Simulation summary

| Crystal | Functional | Remark | Result |
|---|---|---|---|
| P63/mmc Ti2AlN(0001) on P63mc CdSe(0001)B, fit 2 | r²SCAN+rVV10 with HSE06 band edges | this method failed a lab check: a barrier's change between two metals on one substrate | electron injection barrier -0.00179 eV; hole injection barrier 1.46 eV |
| AgScSe₂(0001) with a Zr₅Si₃(0001) overlayer | r²SCAN+rVV10 with HSE06 band edges | this method failed a lab check: a barrier's change between two metals on one substrate | electron injection barrier 0.335 eV; hole injection barrier 1.02 eV |
| Tl on AlSb(001) | r²SCAN with HSE06 band edges | this method failed a lab check: a barrier's change between two contacts on one III–V crystal; this method failed a lab check: a barrier's change between two nitrides or other such compounds on Si or Ge | electron injection barrier 1.16 eV; hole injection barrier 0.411 eV |
| NiSi₂(111)/ML InSe | r²SCAN+rVV10 with HSE06 band edges | this method failed a lab check: a barrier's change between two contacts, against spectra | electron injection barrier 0.500 eV; hole injection barrier 1.91 eV |
| Fm-3m ZrB12(110) on Pnma GdGaO3(100) | r²SCAN+rVV10 with HSE06 band edges | this method failed a lab check: a barrier's change between two metals on one substrate; 4f levels left out | electron injection barrier 1.56 eV; hole injection barrier 4.27 eV |
| P-3m1 PtSe2(0001) on F-43m GaN(110), fit 2 | r²SCAN+rVV10 with HSE06 band edges | this method failed a lab check: a barrier's change between two metals on one substrate | electron injection barrier 1.59 eV; hole injection barrier 1.41 eV |
| RbMnF₃(111) with an In(101) overlayer | r²SCAN+rVV10 with HSE06 band edges | this method failed a lab check: a barrier's change between two metals on one substrate | electron injection barrier 2.67 eV; hole injection barrier 2.82 eV |
| Ba₄As₂O(001) with a Cu(100) overlayer | r²SCAN+rVV10 with HSE06 band edges | this method failed a lab check: a barrier's change between two metals on one substrate | electron injection barrier 0.0515 eV; hole injection barrier 1.08 eV |
| Ru(0001)/orthorhombic perovskite-structured CaSnO₃(001) stack | r²SCAN+rVV10 with HSE06 band edges | - | electron injection barrier 0.675 eV |
| ZnSnAs₂(110) with a ZrAl₃(001) overlayer | r²SCAN+rVV10 with HSE06 band edges | this method failed a lab check: a barrier's change between two metals on one substrate | electron injection barrier 0.178 eV; hole injection barrier 0.466 eV |
| Sr₂TiO₄(001) with a Fe(100) overlayer | r²SCAN+rVV10 with HSE06 band edges | this method failed a lab check: a barrier's change between two metals on one substrate | electron injection barrier 0.141 eV; hole injection barrier 3.39 eV |
| AgLaOS(001) with a ZrC(100) overlayer | r²SCAN+rVV10 with HSE06 band edges | this method failed a lab check: a barrier's change between two metals on one substrate | electron injection barrier 1.33 eV; hole injection barrier 1.06 eV |
| CsF(110) with an Ir₂Si(010) overlayer | r²SCAN+rVV10 with HSE06 band edges | this method failed a lab check: a barrier's change between two metals on one substrate | electron injection barrier 3.74 eV; hole injection barrier 3.61 eV |
| Th₃N₄(0001) with a bcc W(111) overlayer | r²SCAN+rVV10 with HSE06 band edges | this method failed a lab check: a barrier's change between two metals on one substrate | electron injection barrier 0.455 eV; hole injection barrier 1.78 eV |
| Nb₂O₅(100) with a TaO₂(100) overlayer | r²SCAN+rVV10 with HSE06 band edges | this method failed a lab check: a barrier's change between two metals on one substrate | electron injection barrier 0.475 eV; hole injection barrier 3.63 eV |
| As₂Se₃(010) with a TiAlN₂(001) [rock salt (100)] overlayer, fit 2 | r²SCAN+rVV10 with HSE06 band edges | this method failed a lab check: a barrier's change between two metals on one substrate | electron injection barrier 0.901 eV; hole injection barrier 1.06 eV |